Simulation summary

DFT (PBEsol) predicts that Sn₆SiC (P3m1, no. 156) (biaxial ε∥ = +1.5%, (0001) plane) has a frequency of the lowest Γ-point optical mode (negative values denote imaginary frequencies) of 24.26 cm^-1.

r2SCAN meta-GGA gives Pd₄Ge (P2/m, no. 10) a lattice parameter a of 4.040 angstrom, a b-axis length of 3.929 angstrom, a lattice constant c of 5.370 angstrom, a crystallographic density Dx of 10.47 g/cm^3, a mean distance to the closest neighbouring atom of 2.477 angstrom and a mean Pd–neighbor distance (2 nearest neighbors) of 2.480 angstrom.